crystal, case, functional, remark, ⁶⁷Zn NMR quadrupolar coupling parameter C_Q [MHz]
InGaZnO4 quenched into the amorphous state at 270 K ps⁻¹, "Zn atom (bonded to 4 O at 1.91 to 2.07 Å), no defects, quench #2", HSE06 on r²SCAN geometries, "such values missed their lab check; a learned potential made the glass; the sign means little, as η is near 1", -24.1